Calculated properties

BEEF-vdW run on Cl₆Mg₂Pb (P3̄1m) finished: E_onset (α = 10 μm⁻¹) = 4.431 eV, R(589 nm) = 10.59 %, refractive index at a wavelength of 589 nm = 1.965, optical constant k at λ = 589 nm = 0.000, refractive index at a wavelength of 193 nm = 1.192, optical constant k at λ = 193 nm = 0.522
r2SCAN meta-GGA run on Y2Zn2In (P4/mbm) finished: a-axis lattice constant = 7.220 angstrom, cell length c = 4.350 angstrom, crystal density = 6.201 g/cm³, average nearest-neighbor distance = 2.784 angstrom
DFT-LDA run on CoNiPt (P3m1) finished: calculated band-gap energy = 0.00 eV
HSE06 hybrid DFT run on B₂Mn₂Y (I4/mmm) (remark: doubtful: it includes the strain energy of another functional's geometry) finished: formation enthalpy = 0.08 eV/atom